Simulation summary

Cl$_6$PtZn in C2 | r2SCAN+rVV10 | hole DOS effective mass 5.0 m0 | VB effective density of states at 300 K 2.8e+20 cm⁻³ | VB1–VB2 splitting 0.17 eV
B$_2$Hf$_2$Ru$_5$Zr in P4/mbm | DFT-r2SCAN | Hf 5d PDOS at E$_F$ (states/eV/Hf atom) 0.52 | Zr 4d PDOS at E$_F$ (states/eV/Zr atom) 0.31 | Ru 4d PDOS at E$_F$ (states/eV/Ru atom) 0.63 | B 2p PDOS at E$_F$ (states/eV/B atom) 0.19
CuNbNiZn in P4mm | DFT-r2SCAN | density of states at the Fermi level 0.63 per eV per atom
CaFeO$_5$Sb in C2/c | r2SCAN+U | Néel transition temperature 52 K | mean-field transition temperature T$_{MF}$ 70 K | Curie-Weiss temperature θ$_{CW}$ -74 K | spin wave (SW) bandwidth W$_{SW}$ 7.7 meV | largest spin-wave velocity 4.6 km/s | minimum spin-wave velocity 2.3 km/s
Ba3GeAs4 in Pnma | DFT-HSE06 | computed min. direct gap 1.20 eV | computed E$_g$^SOC 1.15 eV
F$_4$OSeTl$_2$ in Cmcm | r2SCAN+rVV10 | conduction-band effective mass along c 0.29 m0 | electron mass parallel to the a-axis 0.56 m0 | electron effective mass along the b axis 1.4 m0
Cl$_4$I$_2$Tl$_2$Zr in C2/m | r2SCAN+rVV10 | volume per atom 31.6 Å^3/atom
Al$_8$Au$_3$Ca$_3$ in C2/m | DFT-r2SCAN | interband ε$_2$ at 3 eV 15 | interband ε$_2$ at 5 eV 4.7